Computed values

Within HSE06, Ta10W8CoRu in I4/mmm is found to have a mean density of states in a window of roughly ±0.4 eV centred on E_F of 0.519 states/eV per atom.
Within r2SCAN+D3(BJ)-ATM, Sc3Rh7P4 in C2/m is found to have a mean density of states in a window of roughly ±0.4 eV centred on E_F of 0.502 states/eV per atom.
An O_N center in V4CP2N in P-3m1 (1 in 4) was studied in LDA, where its mean density of states in a window of roughly ±0.4 eV centred on E_F equals 0.645 states/eV per atom.
Within OFR2, a Cu_Fe center (site 1 of 2) in Fe3Pd5 in P4/mmm (16.7% Cu) is found to have a mean density of states in a window of roughly ±0.4 eV centred on E_F of 0.697 states/eV per atom, a spin polarization ratio near the Fermi energy of -47.78 %, a total magnetic moment per cell of 18.32 μB and a largest on-site spin moment of 3.262 μB.
Within r2SCAN+rVV10, Zr2Ti2TeSe4S3 in Pm is found to have a mean density of states in a window of roughly ±0.4 eV centred on E_F of 0.241 states/eV per atom.
Within HSE12s, a Mn_Pt center in Pt2In3 in P-3m1 (1 in 12) is found to have a mean density of states in a window of roughly ±0.4 eV centred on E_F of 0.225 states/eV per atom, a spin polarization ratio near the Fermi energy of -2.42 %, a total magnetic moment per cell of 4.287 μB and a largest on-site spin moment of 4.501 μB.
Within PBEsol, Co3Pd in P-6m2 is found to have a mean density of states in a window of roughly ±0.4 eV centred on E_F of 0.989 states/eV per atom, a spin polarization ratio near the Fermi energy of -58.87 % and a largest on-site spin moment of 1.783 μB.
A neutral V_Mg center (next to 12 Mg) in Mg7Al in I4/mmm (40-atom cell) was studied in r2SCAN, where its mean density of states in a window of roughly ±0.4 eV centred on E_F equals 0.419 states/eV per atom.